At the PBEsol level, a nanosheet of FeBr<sub>2</sub> shows a net moment of 1.3 μB per atom.
According to PBE, MnFe<sub>2</sub>Co<sub>2</sub>Ni<sub>7</sub> in Pmmm (biaxially strained by -3% in the (001) plane) has a net moment of 1.3 μB per atom.
According to PBEsol, CoRu in Pm-3m has a net moment of 0.8 μB per atom.
At the r2SCAN level, Ta<sub>4</sub>OsFe<sub>2</sub>Ir in R-3m (-3.6% strain along [0001], no Poisson relaxation) shows a net moment of 0.5 μB per atom.
According to LAK, ordered MnS<sub>0.5</sub>Se<sub>0.5</sub> in P-6m2 (+2% strain along [1-100], no Poisson relaxation) has a net moment of 0.0 μB per atom.
According to PBE, CdCu<sub>2</sub>O<sub>3</sub> in P3m1 has a net moment of 0.2 μB per atom.
According to RPBE, Sr2TiVTe6 in P-3m1 has a net moment of 0.1 μB per atom.
According to PBEsol, WCrCN in I-4m2 (external pressure of 2 GPa) has a net moment of 0.5 μB per atom.